DFT results

- Ca6Bi2O [Fm-3m]: PET-OMat-S (machine-learned potential) shear modulus (Hill average) 18.75 GPa, Young's modulus (Hill average) 46.77 GPa, elastic constant C11 47.86 GPa, elastic constant C12 22.31 GPa, elastic constant C44 24.25 GPa, Poisson's ratio (Hill average) 0.247
- Ca6Zn2N [Fm-3m]: PET-OMat-S (machine-learned potential) shear modulus (Hill average) 11.80 GPa, Young's modulus (Hill average) 31.40 GPa, elastic constant C11 37.66 GPa, elastic constant C12 27.49 GPa, elastic constant C44 20.50 GPa, Poisson's ratio (Hill average) 0.331
- Ca2Pd3As [R-3m]: PET-OMat-S (machine-learned potential) shear modulus (Hill average) 23.35 GPa, Young's modulus (Hill average) 63.96 GPa, elastic constant C11 122.2 GPa, elastic constant C12 51.18 GPa, elastic constant C13 68.74 GPa, elastic constant C33 115.2 GPa
- RbMgCrF6 [P312]: GGA-PBEsol shear modulus (Hill average) 17.38 GPa, Young's modulus (Hill average) 45.47 GPa, elastic constant C11 79.92 GPa, elastic constant C12 37.91 GPa, elastic constant C13 23.06 GPa, elastic constant C33 46.88 GPa
- Na2HgSnCl6 [R3]: PET-OMat-S (machine-learned potential) shear modulus (Hill average) 5.85 GPa, Young's modulus (Hill average) 16.24 GPa, elastic constant C11 32.43 GPa, elastic constant C12 20.37 GPa, elastic constant C13 19.88 GPa, elastic constant C33 33.86 GPa
- HfNb3C2P2 [P3m1]: MACE-MPA-0 (machine-learned potential) shear modulus (Hill average) 122.1 GPa, Young's modulus (Hill average) 309.9 GPa, elastic constant C11 353.6 GPa, elastic constant C12 128.4 GPa, elastic constant C13 170.9 GPa, elastic constant C33 374.6 GPa
- Cd3ZnSe2Te2 [R3m]: Stillinger-Weber (force field) shear modulus (Hill average) 24.20 GPa, Young's modulus (Hill average) 62.42 GPa, elastic constant C11 84.06 GPa, elastic constant C12 33.26 GPa, elastic constant C13 30.82 GPa, elastic constant C33 87.18 GPa
- BaAl2SnO6 [P4/mmm]: SevenNet-0 (machine-learned potential) shear modulus (Hill average) 29.20 GPa, Young's modulus (Hill average) 82.88 GPa, elastic constant C11 187.1 GPa, elastic constant C12 185.0 GPa, elastic constant C13 128.7 GPa, elastic constant C33 282.8 GPa